We ran r2SCAN+rVV10 on In6LiNa12 (R-3, rhombohedral) and found that its theoretical density is 3.05 g/cc, its energy relative to competing phases is 20 meV per atom, its cohesive energy (E_coh) is 1.79 eV atom⁻¹ and its total DOS at the Fermi energy is 0.44 per eV per atom. We ran r2SCAN+rVV10 on SnCs2Te5 (I4/mcm, tetragonal) and found that its theoretical density is 5.37 g/cc, its energy relative to competing phases is -5 meV per atom and its cohesive energy (E_coh) is 2.88 eV atom⁻¹. We ran PBEsol on Mn3TaHf2 (P63/mmc, hexagonal) and found that its theoretical density is 12.90 g/cc, its energy relative to competing phases is 24 meV per atom and its total DOS at the Fermi energy is 0.83 per eV per atom. We ran r²SCAN on HfRhSr2O6 (C2/m, monoclinic) and found that its theoretical density is 7.16 g/cc, its energy relative to competing phases is 0 meV per atom and its cohesive energy (E_coh) is 6.00 eV atom⁻¹. We ran r2SCAN+rVV10 on Ti2ZrCaO7 (P-1, triclinic) and found that its theoretical density is 4.48 g/cc, its energy relative to competing phases is -5 meV per atom and its cohesive energy (E_coh) is 7.01 eV atom⁻¹. We ran r²SCAN on ZnAl2GeN4 (Pmn21) and found that its theoretical density is 4.73 g/cc, its energy relative to competing phases is -3 meV per atom and its cohesive energy (E_coh) is 4.95 eV atom⁻¹. We ran r²SCAN on GaCaP (Pnma, orthorhombic) and found that its theoretical density is 3.59 g/cc, its energy relative to competing phases is 12 meV per atom, its cohesive energy (E_coh) is 3.71 eV atom⁻¹ and its total DOS at the Fermi energy is 0.05 per eV per atom. We ran r²SCAN on MgZn2As2O8 (P21/c, monoclinic) and found that its theoretical density is 4.20 g/cc, its energy relative to competing phases is -7 meV per atom and its cohesive energy (E_coh) is 4.32 eV atom⁻¹. When MgBe2Te3 (Cc) is calculated with r²SCAN, the theoretical density is 4.52 g/cc, the energy relative to competing phases is 44 meV per atom and the cohesive energy (E_coh) is 3.30 eV atom⁻¹. When BaLa2Cu2O6 (I4/mmm) is calculated with r2SCAN+U, the theoretical density is 6.84 g/cc and the energy relative to competing phases is 21 meV per atom. We ran r²SCAN on lanthanum oxyorthosilicate (La2SiO5) (P21/c, monoclinic) and found that its theoretical density is 5.46 g/cc, its energy relative to competing phases is -35 meV per atom and its cohesive energy (E_coh) is 6.95 eV atom⁻¹. We ran r2SCAN+D4 on BiSb2Te3 (P-3m1) and found that its theoretical density is 6.89 g/cc, its energy relative to competing phases is 8 meV per atom and its total DOS at the Fermi energy is 0.02 per eV per atom.